[GGA-PBE] tetragonal RuLaSi3 (100) [I4mm, No. 107], thickness t = 8.5 Å: DOS near E_F (about ±0.2 eV) = 0.462 states/eV per atom
[GGA-PBEsol] Hf6C5 [C2/m], Cl substituting for C (site 3 of 3), 6.67% Cl: DOS near E_F (about ±0.4 eV) = 0.276 states/eV per atom